Simulation summary

At the r2SCAN-D4//ωB97X-D3(BJ) level, the reactant-side complex (gas-phase ligand exchange, Ta(C2H5)(CH3)3Cl + Zn(C2H5)2 → Ta(C2H5)2(CH3)3 + Zn(C2H5)Cl) (total electron spin 0) (remark: not checked against measurements) shows an enthalpy change from the free reactants at 298 K of -19.6 kJ/mol.
According to ωB97M-V//ωB97X-D3(BJ), the product complex of the gas-phase abstraction Zn(C2H5)2 + NH2 → Zn(C2H4)(C2H5) + NH3 (doublet) (remark: not checked against measurements) has an enthalpy change from the free reactants at 298 K of -103.7 kJ/mol.
At the r2SCAN-D4//ωB97X-D3(BJ) level, an intermediate of the gas-phase ligand exchange MoOF4 + Al(N(CH3)2)3 → MoO(N(CH3)2)F3 + Al(N(CH3)2)2F (singlet, with both the old and the new bonds) (remark: not checked against measurements) shows an enthalpy change from the free reactants at 298 K of -181.1 kJ/mol.
According to PW6B95-D3(BJ)//ωB97X-D3(BJ), the reactant complex of the gas-phase abstraction IrH(PF3)4 + H → Ir(PF3)4 + H2 (doublet) (remark: not checked against measurements; strong spin-orbit coupling is left out) has an enthalpy change from the free reactants at 298 K of -0.3 kJ/mol.
According to ωB97M-V//ωB97X-D3(BJ), the reactant-side complex (gas-phase ligand exchange, TaH2(CH3)Cl2 + BH3 → TaH3Cl2 + BH2CH3) (total electron spin 0) (remark: not checked against measurements) has an enthalpy change from the free reactants at 298 K of -156.8 kJ/mol.
According to PBE0-D3(BJ)//ωB97X-D3(BJ), the product complex of the gas-phase protolysis NiCp(NO) + HCOOH → Ni(HCOO)(NO) + CpH (total electron spin 0) (remark: not checked against measurements; spin-contaminated) has an enthalpy change from the free reactants at 298 K of 12.4 kJ/mol.
At the PW6B95-D3(BJ)//ωB97X-D3(BJ) level, the entrance-channel complex of the gas-phase WBr5 + H2O2 → W(OOH)Br4 + HBr protolysis (total electron spin 1/2) (remark: not checked against measurements; strong spin-orbit coupling is left out) shows an enthalpy change from the free reactants at 298 K of -56.0 kJ/mol.
According to PW6B95-D3(BJ)//ωB97X-D3(BJ), the reactant complex of the gas-phase protolysis NbCl5 + CH3SH → Nb(CH3S)Cl4 + HCl (singlet) (remark: not checked against measurements) has an enthalpy change from the free reactants at 298 K of -69.4 kJ/mol.
According to PW6B95-D3(BJ)//ωB97X-D3(BJ), the product complex of the gas-phase abstraction Ni(tmeda)Cl2 + OH → Ni(CH3N(CH2)CH2CH2N(CH3)CH3)Cl2 + H2O (doublet; tmeda: tetramethylethylenediamine) (remark: not checked against measurements; spin-contaminated) has an enthalpy change from the free reactants at 298 K of -182.9 kJ/mol.
At the ωB97M-V//ωB97X-D3(BJ) level, an intermediate of the gas-phase ligand exchange Rh(hfac)(CO)2 + AlCl3 → RhCl(CO)2 + Al(hfac)Cl2 (singlet, with both the old and the new bonds; hfac: hexafluoroacetylacetonate) (remark: not checked against measurements) shows an enthalpy change from the free reactants at 298 K of -110.7 kJ/mol.
At the ωB97M-V//ωB97X-D3(BJ) level, the reactant complex of the gas-phase ligand exchange YCl3 + SiH2I2 → YCl2I + SiH2ClI (singlet) (remark: not checked against measurements) shows an enthalpy change from the free reactants at 298 K of -66.9 kJ/mol.
According to r2SCAN-D4//ωB97X-D3(BJ), the reactant complex of the gas-phase silylation MoO2(acac)2 + SiHCl3 → MoO2(SiCl3)(acac) + Hacac (singlet; Hacac: acetylacetone (enol), acac: acetylacetonate) (remark: not checked against measurements) has an enthalpy change from the free reactants at 298 K of -23.3 kJ/mol.
At the ωB97M-V//ωB97X-D3(BJ) level, the product complex of the gas-phase ligand exchange Ta((CH3)3CN)(N(CH3)2)3 + SiH(CH3)3 → TaH((CH3)3CN)(N(CH3)2)2 + Si(CH3)3(N(CH3)2) (singlet) (remark: not checked against measurements) shows an enthalpy change from the free reactants at 298 K of -12.2 kJ/mol.
According to PBE0-D3(BJ)//ωB97X-D3(BJ), the product complex of the gas-phase ligand exchange Ta(N(CH3)2)5 + Si2H6 → TaH(N(CH3)2)4 + CH3N(CH3)SiH2SiH3 (total electron spin 0) (remark: not checked against measurements) has an enthalpy change from the free reactants at 298 K of -1.7 kJ/mol.
According to ωB97M-V//ωB97X-D3(BJ), the product complex of the gas-phase abstraction Ti(N(CH3)2)2Cl2 + SiH3 → Ti(N(CH3)2)2Cl + SiH3Cl (doublet) (remark: not checked against measurements) has an enthalpy change from the free reactants at 298 K of -76.2 kJ/mol.
According to r2SCAN-D4//ωB97X-D3(BJ), the reactant-side complex (gas-phase ligand exchange, HfF4 + In(CH3)3 → Hf(CH3)F3 + In(CH3)2F) (total electron spin 0) (remark: not checked against measurements) has an enthalpy change from the free reactants at 298 K of -42.6 kJ/mol.
According to PBE0-D3(BJ)//ωB97X-D3(BJ), the reactant complex of the gas-phase reaction Ru(dmpd)2 + Si(OH)(NH2)3 → Ru(OSi(NH2)3)(dmpd) + Hdmpd (singlet; second reactant: a molecular model of a silanol on nitride; surface modeled: silicon nitride; Hdmpd: 2,4-dimethyl-1,3-pentadiene, dmpd: 2,4-dimethylpentadienyl) (remark: not checked against measurements) has an enthalpy change from the free reactants at 298 K of -21.9 kJ/mol.
According to ωB97M-V//ωB97X-D3(BJ), an intermediate of the gas-phase ligand exchange MoOCl3 + Al(C2H5)3 → MoO(C2H5)Cl2 + Al(C2H5)2Cl (doublet, with both the old and the new bonds, off the path) (remark: not checked against measurements) has an enthalpy change from the free reactants at 298 K of -114.6 kJ/mol.
According to ωB97M-V//ωB97X-D3(BJ), an intermediate of the gas-phase ligand exchange ScCp2Cl + Al(CH3)3 → Sc(CH3)CpCl + Al(CH3)2Cp (spin multiplicity 1, containing both the breaking and the forming bonds) (remark: not checked against measurements) has an enthalpy change from the free reactants at 298 K of -32.8 kJ/mol.
According to PBE0-D3(BJ)//ωB97X-D3(BJ), the reactant complex of the gas-phase oxidative addition IrCp + HCl → IrHCpCl (triplet) (remark: not checked against measurements; strong spin-orbit coupling is left out) has an enthalpy change from the free reactants at 298 K of -92.1 kJ/mol.
According to PW6B95-D3(BJ)//ωB97X-D3(BJ), the reactant complex of the gas-phase protolysis Ta(CH3)3Cl2 + HCl → Ta(CH3)2Cl3 + CH4 (singlet) (remark: not checked against measurements) has an enthalpy change from the free reactants at 298 K of -12.1 kJ/mol.
According to PW6B95-D3(BJ)//ωB97X-D3(BJ), the product-side complex on the gas-phase ligand-exchange pathway from Hf(CH3)F3 + Al(CH3)3 to Hf(CH3)2F2 + Al(CH3)2F (total electron spin 0) (remark: not checked against measurements) has an enthalpy change from the free reactants at 298 K of -124.0 kJ/mol.
According to ωB97M-V//ωB97X-D3(BJ), the reactant-side complex of the gas-phase abstraction Al(N(CH3)2)3 + NH2 = Al(CH3NCH2)(N(CH3)2)2 + NH3 (total electron spin 1/2) (remark: not checked against measurements) has an enthalpy change from the free reactants at 298 K of -170.8 kJ/mol.
At the PBE0-D3(BJ)//ωB97X-D3(BJ) level, the product complex of the gas-phase protolysis IrF6 + CH3SH → Ir(CH3S)F5 + HF (quartet) (remark: not checked against measurements; strong spin-orbit coupling is left out) shows an enthalpy change from the free reactants at 298 K of -154.7 kJ/mol.